DFT results

Sr2Ge (Pnma), (010) surface by HSE06, as a correction to r2SCAN+rVV10 -> ionisation energy by HSE06 2.91 eV, electron affinity by HSE06 2.17 eV
AcIr₂In₂ intermetallic (P4/nmm) by r²SCAN -> share of the equilibrium shape on {001} 5.1 %
calcium palladium germanide CaPd₃Ge₂ (C2/m), neutral Ca vacancy (V_Ca), Ca-rich limit by r²SCAN -> formation energy 3.48 eV
Heusler LiAg₂Sn (110) surface by r²SCAN -> surface energy 0.69 J/m2